Computed values

At the LAK level, tetragonal NaLaZr<sub>2</sub>O<sub>6</sub> (P4/mmm) shows an electron effective mass of 0.65 m_e.

At the DFT-PBEsol level, tetragonal FeGa<sub>2</sub>Te<sub>4</sub> (P-42m) (at 1.5 GPa) shows a density of states within about 0.4 eV of the Fermi level of 0.462 states/eV per atom and a largest spin moment on one atom of 2.893 μB.